AlHfZrNbO8 in I-4 | SevenNet-l3i5 (machine-learned potential) (remark: doubtful: the cell and its end members may not have kept one structure) | ΔE_mix vs. I-4 AlZr2NbO8 and I-4 AlHf2NbO8: 1.479 meV atom⁻¹
Cs2LiSbIBr5 in Cm | DFT-PBE | theoretical density: 3.796 g/cc | ⟨d_NN⟩: 2.890 angstrom | a: 8.067 angstrom | unit-cell parameter b: 7.971 angstrom | c-axis lattice parameter: 12.53 angstrom | cell angle beta (conventional cell): 90.50 degrees
B2 ZnAu, neutral missing Au atom, 32-atom cell, Au-rich growth conditions | DFT-PBEsol | formation enthalpy: 0.64 eV
InGaAlAs3 in Imm2, neutral Li interstitial, 30-atom cell, from the pure elements | DFT (r2SCAN) | formation enthalpy: 0.29 eV
SnSi3CGe3 in Pm | DFT (r2SCAN) | E_f: 0.33 eV/atom
demicheleite-(Cl) (BiSCl), neutral native Cl interstitial, 24-atom simulation cell, with respect to the elemental phases | PBE+D4 (remark: doubtful: it includes the strain energy of another functional's geometry) | formation enthalpy: 1.51 eV
MgZnHgTe3 in Imm2 | DFT (LDA) | calculated VBM–CBM gap: 0.60 eV
Ca2CuAl7 in P4mm, neutral missing Ca atom (next to 16 Al), 40-atom simulation cell, with respect to the elemental phases | PET-MAD-S 1.6 (machine-learned potential) | formation enthalpy: 2.69 eV
InGaAlSb3 (100) in Imm2, slab thickness = 8.9 Å | hybrid DFT (HSE06) | calculated VBM–CBM gap: 1.22 eV
In6P5As in C222, neutral missing P atom (site 3 of 3), 24-atom simulation cell, with respect to the elemental phases | DFT (r2SCAN) | formation enthalpy: 2.87 eV
CoPtGeSi (100) in Pmn21, slab thickness = 5.2 Å | PET-OMat-S (machine-learned potential) | γ_surf: 1.52 J m⁻²
B1 RbF (001), slab thickness = 8.6 Å | DFT-PBE | ⟨d_NN⟩: 2.844 angstrom | film thickness measured between the outermost atomic centers: 5.728 angstrom | shortest nearest-neighbor distance: 2.824 angstrom
CdHgSSe in P3m1, (11-20) surface, 4.3 Å film | vdW-DF-cx | E_vac − E_VBM: 5.88 eV
HfTa2C3 in Immm, Si-on-C substitution (site 1 of 2), in-plane biaxial strain of -1.5%, (001) orientation (pseudocubic {110}), 1-in-15 substitution | DFT (LDA) | a: 3.104 angstrom | unit-cell parameter b: 4.395 angstrom | c-axis lattice parameter: 9.713 angstrom | doped-site bond distance d_avg, averaged over the 6 nearest neighbours: 2.379 angstrom | change in average atomic volume: 1.708 %
ScGe2SbTe5 in P3m1, Ga-on-Ge substitution (site 2 of 2), 1/8 substitution | DFT (LDA) | calculated maximum gap around the Fermi energy: 0.293 eV | calculated electronic gap between occupied and empty levels: 0.000 eV
HfSn2S5Se in Cm, sheet, 1 layer | PBE+D3(BJ) | conduction band minimum below the vacuum level: 5.52 eV
TiTaGe2Si2 in F222, (110) surface, 8.5 Å film | DFT (LDA) (remark: doubtful: it includes the strain energy of another functional's geometry) | γ_surf: 2.42 J m⁻²
ordered Sn0.25Ge0.75 in P3m1 | r2SCAN+rVV10 (remark: doubtful) | mean density of states in a window of roughly ±0.4 eV centred on E_F: 0.119 states/eV per atom
ordered Zr0.5Ti0.5GeSi in C2 | DFT-PBE | a: 5.074 angstrom | unit-cell parameter b: 8.686 angstrom | c-axis lattice parameter: 5.132 angstrom | theoretical density: 5.747 g/cc | ⟨d_NN⟩: 2.655 angstrom | cell angle beta (conventional cell): 119.5 degrees
ScGa2Al3N6 in C2/m | MACE-MPA-0+D3(BJ) (machine-learned potential) | volume: 9.2 Å^3/atom
alpha-CuV2O6 (100) in P-1, slab thickness = 10.0 Å | vdW-DF-C09 | calculated VBM–CBM gap: 0.00 eV
ZrC in P63/mmc | DFT-PBEsol (remark: doubtful) | mean density of states in a window of roughly ±0.4 eV centred on E_F: 0.179 states/eV per atom
zinc-blende AlAs (110), slab thickness = 10.0 Å | DFT-PBEsol | ⟨d_NN⟩: 2.445 angstrom | film thickness measured between the outermost atomic centers: 8.486 angstrom | shortest nearest-neighbor distance: 2.425 angstrom
Al4SnO8 in C2/m, neutral missing O atom (next to 1 Al), cell size N_atoms = 26 | DFT-PBEsol | largest atomic shift in the host crystal: 0.102 angstrom
Sc2VN3 (10-10) in P-3m1, slab thickness = 13.3 Å | DFT-PBE | mean density of states in a window of roughly ±0.2 eV centred on E_F: 0.411 states/eV per atom
Ti2NbAl9 in C2/m, Hg-on-Al substitution (site 1 of 4), 1/18 substitution | DFT (r2SCAN) | a: 13.89 angstrom | unit-cell parameter b: 5.439 angstrom | c-axis lattice parameter: 5.099 angstrom | doped-site bond distance d_avg, averaged over the 12 nearest neighbours: 2.875 angstrom | change in average atomic volume: 1.943 %
ScSbSe2Te in R3m, sheet, 3 layers | PBE+D3(BJ) (remark: doubtful) | work function: 5.98 eV
CoNiAl2 in Cmcm | MACE-MPA-0 (machine-learned potential) | E_f: -0.62 eV/atom
delta-HfN, neutral B in an interstitial position, 54-atom cell, Hf-rich growth conditions | r2SCAN+rVV10 (remark: doubtful: it includes the strain energy of another functional's geometry) | formation enthalpy: 3.56 eV
Ti2TaVGe4Si4 in C222 | DFT-PBEsol | mean density of states in a window of roughly ±0.4 eV centred on E_F: 0.344 states/eV per atom | ΔE_mix vs. F222 TiTaGe2Si2 and F222 TiVGe2Si2: 1.424 meV atom⁻¹
ordered GaSe0.75S0.25 in P3m1, Te-on-Se substitution (site 2 of 3), 1/12 substitution | r2SCAN+D3(BJ) | calculated maximum gap around the Fermi energy: 1.330 eV | calculated electronic gap between occupied and empty levels: 1.330 eV
ordered Ga2.5Al0.5N2P in P3m1, neutral missing Ga atom (site 1 of 5), cell size N_atoms = 36 | DFT-PBE | average displacement of first-nearest-neighbor atoms away from the defect site: -0.181 angstrom | largest atomic shift in the host crystal: 0.534 angstrom